Task: estimate the DFT-r2SCAN result for Cl_Cu at the metastable Σ5 (310)[001] STGB in θ-CuAl2 (one solute atom per 0.91 nm²) (remark: not checked against measurements; a lower structure may exist; may depend strongly on the coverage).
Answer: free-surface segregation energy from its most stable form, off the lattice sites beside an empty Cu site, in bulk CuAl2 (negative if bound) (solute at its most stable site on either fracture surface) -4.01 eV